First-principles data

compound & space group & system & theory & remark & result & measured \\
\hline
AlGaP2Se8 & C2 & - & MACE-MPA-0+D3(BJ) (machine-learned potential) & - & B_0 28 GPa & - \\
hafnium germanate (HfGeO₄) & P4̄m2 & on the lattice of HfZrO4 & GGA-PBE & - & theoretical electronic band gap 0.17 eV & - \\
Cd₂Zn₂SeSTe₂ & P3m1 & - & PET-OMat-S (machine-learned potential) & - & modulus of rigidity (Hill average) 18.20 GPa; modulus of elasticity (Hill average) 48.07 GPa; elastic constant C11 71.42 GPa; elastic constant C12 35.04 GPa; elastic constant C13 26.65 GPa; elastic constant C33 83.10 GPa & - \\
3C-carborundum & - & - & DFT-LDA & doubtful: it includes the strain energy of another functional's geometry & formation energy -0.25 eV/atom & formation enthalpy = -62.7 kJ/mol (3C, 298 K) \\
CsPdFeF₅ & Imma & - & r²SCAN & - & maximum site-projected spin moment 3.810 μB & - \\
YSc₂In₃N₆ & C2/m & +1.5% biaxial strain in the (010) plane, other dimensions held & PW91 & - & effective mass of electrons 0.20 m0 & - \\
MnVCS & P3m1 & +2.4% biaxial strain in the (0001) plane & GGA-PBEsol & - & (0001) out-of-plane strain -0.928 % & - \\
Cr2AlNbSe6 & R3 & - & GGA-PBEsol & - & formation energy -0.61 eV/atom & - \\
RuFe₃Si₄ & R3 & - & GGA-PBEsol & - & lowest optical-branch frequency at the BZ center (negative for an imaginary mode) 189.1 cm-1 & - \\
Zr₇Co₆ & R3̄m & - & MACE-MPA-0 (machine-learned potential) & without LO-TO splitting & highest phonon wavenumber at q = 0 (without LO–TO splitting) 203 cm-1 & - \\
In2AlAsSb2 & Imm2 & -4.5% biaxial strain in the (001) plane & DFT-LDA & without LO-TO splitting & highest phonon wavenumber at q = 0 (without LO–TO splitting) 347 cm-1 & - \\
CoNi₂Cu₂ & R3m & +1.5% biaxial strain in the (0001) plane, other dimensions held & r²SCAN & - & nearest-neighbor distance averaged over all atoms 2.489 Å; minimum distance from Cu to its nearest neighbors 2.504 Å; largest Cu–ligand distance in the first coordination shell 2.563 Å & - \\
CdS2V2O10 & Fddd & - & PBE+U & - & formation energy -1.93 eV/atom & - \\
Y₂HfNbO₇ & Cm & - & MACE-MPA-0 (machine-learned potential) & - & volume 13.8 Å³/atom & - \\
SiGe₂N₄ & P2₁/m & - & GGA-PBE & - & unit-cell edge length a 7.944 Å; unit cell dimension b 3.047 Å; unit-cell edge length c 7.975 Å; density 4.537 g/cc; nearest-neighbor distance averaged over all atoms 1.789 Å; angle β between the conventional lattice vectors a and c 119.6 ° & - \\
MgZr₂N₃Br & P4/mmm & on the lattice of MgZr2N3I & PET-OMAD-S (machine-learned potential) & - & modulus of rigidity (Hill average) 48.95 GPa; modulus of elasticity (Hill average) 117.4 GPa; elastic constant C11 283.4 GPa; elastic constant C12 110.7 GPa; elastic constant C13 21.23 GPa; elastic constant C33 30.19 GPa & - \\